Simulation summary

ordered In0.75Ga0.25P [#38], ε_biax = +0.75% in the (001) plane
functional: GGA-PBEsol
electron effective mass m*: 0.06 m_0

OsSe2 [#58]
functional: GGA-PBE
remark: doubtful: it includes the strain energy of another functional's geometry
heat of formation: -0.16 eV atom⁻¹
measured: OsSe2 (cubic, Pa-3): formation enthalpy -0.4149 eV/atom (298 K)

ordered Hf0.25Zr0.75O2 [#115]
functional: AM05
average volume per atom: 11.0 Å3/atom

ordered Ge0.9Si0.1 [#119]
functional: Tersoff (force field)
arithmetic mean of the Voigt and Reuss shear moduli: 57.78 GPa
isotropic Young's modulus in the Voigt–Reuss–Hill (VRH) scheme: 138.9 GPa
elastic stiffness constant C11: 160.6 GPa
elastic stiffness constant C12: 25.86 GPa
elastic stiffness constant C13: 47.19 GPa
elastic stiffness constant C33: 138.7 GPa